When D019 AlTi3(10-11) surface (16.8 Å slab) is calculated with r2SCAN, the average nearest-neighbour interatomic distance is 2.775 angstrom, the film thickness (nucleus to nucleus) is 16.24 angstrom and the shortest interatomic distance is 2.697 angstrom.
We ran HSE06 on Cd5STe4(1 0 0) surface in Imm2 (6.7 Å slab) and found that its average nearest-neighbour interatomic distance is 2.680 angstrom, its film thickness (nucleus to nucleus) is 5.053 angstrom and its shortest interatomic distance is 2.478 angstrom.
We ran r2SCAN on Mg4Pt5Y(1 1 0) surface in P4/mmm (9.4 Å slab) and found that its average nearest-neighbour interatomic distance is 2.710 angstrom, its film thickness (nucleus to nucleus) is 7.676 angstrom and its shortest interatomic distance is 2.632 angstrom.
When CuPd6Zn2(1 0 0) surface in Fmmm (4.0 Å slab) is calculated with r2SCAN, the average nearest-neighbour interatomic distance is 2.551 angstrom, the film thickness (nucleus to nucleus) is 2.113 angstrom and the shortest interatomic distance is 2.549 angstrom.
We ran HSE06 on KNa2P(0 1 0) surface in Pmmn (16.0 Å slab) and found that its average nearest-neighbour interatomic distance is 3.027 angstrom, its film thickness (nucleus to nucleus) is 15.63 angstrom and its shortest interatomic distance is 2.879 angstrom.
When CoFe4Si(1 1 0) surface in P4/mmm (7.9 Å slab) is calculated with r2SCAN, the average nearest-neighbour interatomic distance is 2.414 angstrom, the film thickness (nucleus to nucleus) is 6.680 angstrom and the shortest interatomic distance is 2.369 angstrom.
When the (001) surface of RuGeSi in P4/nmm (21.5 Å film) is calculated with r2SCAN, the average nearest-neighbour interatomic distance is 2.453 angstrom, the film thickness (nucleus to nucleus) is 19.81 angstrom and the shortest interatomic distance is 2.375 angstrom.
We ran r2SCAN on the (101) surface of Au5Ag4Ge in P4/mmm (11.4 Å film) and found that its average nearest-neighbour interatomic distance is 2.783 angstrom, its film thickness (nucleus to nucleus) is 11.55 angstrom and its shortest interatomic distance is 2.707 angstrom.
When Al2Ba2Zn(0 1 0) surface in Immm (13.7 Å slab) is calculated with PBEsol, the average nearest-neighbour interatomic distance is 2.885 angstrom, the film thickness (nucleus to nucleus) is 12.44 angstrom and the shortest interatomic distance is 2.535 angstrom.
When Mn2O7Ta2(1 1 0) surface in C2/m (10.5 Å slab) is calculated with HSE06 (remark: not the ground state), the average nearest-neighbour interatomic distance is 1.922 angstrom, the film thickness (nucleus to nucleus) is 9.414 angstrom and the shortest interatomic distance is 1.839 angstrom.
We ran r2SCAN on O4Sc4Se4Ti(1 1 0) surface in C2/m (10.1 Å slab) and found that its average nearest-neighbour interatomic distance is 2.163 angstrom, its film thickness (nucleus to nucleus) is 11.37 angstrom and its shortest interatomic distance is 1.831 angstrom.
We ran PBEsol on F6FrNb(11-20) surface in R-3 (12.2 Å slab) and found that its average nearest-neighbour interatomic distance is 2.058 angstrom, its film thickness (nucleus to nucleus) is 10.95 angstrom and its shortest interatomic distance is 1.890 angstrom.
We ran r2SCAN+rVV10 on a 2D form of Mo2STe3 in C2/m (1-layer slab) and found that its average nearest-neighbour interatomic distance is 2.562 angstrom, its vertical height h between the lowest and highest atoms is 3.732 angstrom, its length of lattice vector a is 3.442 angstrom and its b-axis lattice constant is 5.947 angstrom.
We ran r2SCAN on the (001) surface of V4W5 in C2/m (19.5 Å film) and found that its average nearest-neighbour interatomic distance is 2.605 angstrom, its film thickness (nucleus to nucleus) is 18.60 angstrom and its shortest interatomic distance is 2.509 angstrom.
We ran r2SCAN on As4In5Sb(1 0 0) surface in Imm2 (6.6 Å slab) and found that its average nearest-neighbour interatomic distance is 2.655 angstrom, its film thickness (nucleus to nucleus) is 5.171 angstrom and its shortest interatomic distance is 2.618 angstrom.
We ran HSE06 on AlIn4Sb5(1 0 0) surface in I-4m2 (9.1 Å slab) and found that its average nearest-neighbour interatomic distance is 2.775 angstrom, its film thickness (nucleus to nucleus) is 7.647 angstrom and its shortest interatomic distance is 2.651 angstrom.
We ran HSE06 on BiClO2Sr(0 1 0) surface in P21/m (4.2 Å slab) and found that its average nearest-neighbour interatomic distance is 2.289 angstrom, its film thickness (nucleus to nucleus) is 2.352 angstrom and its shortest interatomic distance is 2.025 angstrom.
When BaIr2(0 0 1) surface in P4332 (8.4 Å slab) is calculated with r2SCAN, the average nearest-neighbour interatomic distance is 2.643 angstrom, the film thickness (nucleus to nucleus) is 7.058 angstrom and the shortest interatomic distance is 2.348 angstrom.
When AuY(1 0 0) surface in Cmcm (11.1 Å slab) is calculated with r2SCAN, the average nearest-neighbour interatomic distance is 2.964 angstrom, the film thickness (nucleus to nucleus) is 9.274 angstrom and the shortest interatomic distance is 2.896 angstrom.
We ran r2SCAN on Au3Sc(1 0 0) surface in Pmmn (9.6 Å slab) and found that its average nearest-neighbour interatomic distance is 2.862 angstrom, its film thickness (nucleus to nucleus) is 7.412 angstrom and its shortest interatomic distance is 2.823 angstrom.
When InPdTi(10-10) surface in P63/mmc (16.0 Å slab) is calculated with r2SCAN, the average nearest-neighbour interatomic distance is 2.674 angstrom, the film thickness (nucleus to nucleus) is 15.00 angstrom and the shortest interatomic distance is 2.591 angstrom.
We ran r2SCAN+D3(BJ) on a 2D form of GaIn3SSe3 in Pm (2-layer slab) and found that its average nearest-neighbour interatomic distance is 2.534 angstrom, its vertical height h between the lowest and highest atoms is 13.78 angstrom and its average interlayer distance d is 8.324 angstrom.
When Ag3F2Se(0 1 0) surface in Immm (7.7 Å slab) is calculated with r2SCAN, the average nearest-neighbour interatomic distance is 2.419 angstrom, the film thickness (nucleus to nucleus) is 5.510 angstrom and the shortest interatomic distance is 2.256 angstrom.
When Pb7S5Se2(0 1 0) surface in P-1 (8.5 Å slab) is calculated with HSE06, the average nearest-neighbour interatomic distance is 2.742 angstrom, the film thickness (nucleus to nucleus) is 6.970 angstrom and the shortest interatomic distance is 2.626 angstrom.
We ran r2SCAN on the (001) surface of MgYPd in Pnma (8.6 Å film) and found that its average nearest-neighbour interatomic distance is 2.746 angstrom, its film thickness (nucleus to nucleus) is 7.119 angstrom and its shortest interatomic distance is 2.663 angstrom.
We ran r2SCAN on AlCu2PtSc4(11-20) surface in R-3m (9.2 Å slab) and found that its average nearest-neighbour interatomic distance is 2.686 angstrom, its film thickness (nucleus to nucleus) is 7.439 angstrom and its shortest interatomic distance is 2.610 angstrom.
When Cl6HgMnRb2(1 0 0) surface in Fm-3m (7.2 Å slab) is calculated with r2SCAN (remark: not the ground state; doubtful: the run may have ended in a false, metastable or unconverged electronic or spin state), the average nearest-neighbour interatomic distance is 2.574 angstrom, the film thickness (nucleus to nucleus) is 6.263 angstrom and the shortest interatomic distance is 2.272 angstrom.
We ran r2SCAN on In3N2P(1 0 0) surface in Imm2 (7.4 Å slab) and found that its average nearest-neighbour interatomic distance is 2.176 angstrom, its film thickness (nucleus to nucleus) is 6.764 angstrom and its shortest interatomic distance is 2.064 angstrom.
We ran r2SCAN on Cl6CsPbTl(11-20) surface in P312 (3.6 Å slab) and found that its average nearest-neighbour interatomic distance is 2.604 angstrom, its film thickness (nucleus to nucleus) is 3.393 angstrom and its shortest interatomic distance is 2.435 angstrom.
When CaRh5Y4(1 1 0) surface in P4/mmm (9.6 Å slab) is calculated with r2SCAN, the average nearest-neighbour interatomic distance is 2.822 angstrom, the film thickness (nucleus to nucleus) is 7.517 angstrom and the shortest interatomic distance is 2.677 angstrom.
When MnNb2Ta2(1 1 0) surface in I4/mmm (8.9 Å slab) is calculated with r2SCAN, the average nearest-neighbour interatomic distance is 2.615 angstrom, the film thickness (nucleus to nucleus) is 6.881 angstrom and the shortest interatomic distance is 2.474 angstrom.
When a (110)-oriented slab of Ni2PdZn3 (about 8 Å thick, with platinum in place of the outermost nickel) is calculated with PBEsol, the average nearest-neighbour interatomic distance is 2.511 angstrom, the vertical height h between the lowest and highest atoms is 6.623 angstrom and the substituent–host nearest-neighbor distance in the film is 2.514 angstrom.